Computed values

F-Si(100) surface (2×1, 1 F on each dimer atom), etch step (*Si)2SnF2 → the surface without it + SnF2(g) (SnF2 leaving; once the site has reacted with 1 F2; Sn in place of the reacting Si atom), 1.18 nm² supercell | r²SCAN+rVV10 (remark: this method missed its lab check on desorption; the product is barely a minimum) | E_des of the gaseous product 0.81 eV